We ran r2SCAN on CdSe(0001) covered by GdSi2 and found that its interface energy is -1.10 J/m². We ran r2SCAN on Si(001) covered by YPb3 and found that its interface energy is 0.55 J/m².